Calculated properties

GaCo2Fe8 in C2/m, neutral Fe monovacancy by r2SCAN → change of the net moment by a vacancy -2.29 μB
InZnAsTe in Pmn21, neutral Zn monovacancy by r2SCAN+rVV10 (remark: unsure) → change of the net moment by a vacancy 0.00 μB
Ti6CuN4 in Cmcm, neutral N monovacancy by r2SCAN → change of the net moment by a vacancy 0.00 μB
Cd3Se2S in Cc, neutral Cd monovacancy by r2SCAN+rVV10 → change of the net moment by a vacancy 0.00 μB
MgCaS2 in R-3m, neutral S monovacancy by r2SCAN → change of the net moment by a vacancy 0.00 μB
ZnCu2SiTeS3 in Cm, neutral Te monovacancy by HSE06 → change of the net moment by a vacancy 0.00 μB
Sn6Ru4Y in I-42m, neutral Sn monovacancy by r2SCAN → change of the net moment by a vacancy 0.00 μB
Al5Sb3Te3 in Pmm2, neutral Al vacancy by r2SCAN (remark: unsure) → change of the net moment by a vacancy 0.00 μB
ZrLu2O5 in Cmcm, neutral O monovacancy by r2SCAN → change of the net moment by a vacancy 0.00 μB
Hf5MgN5 in C2/m, neutral N monovacancy by r2SCAN → change of the net moment by a vacancy 0.00 μB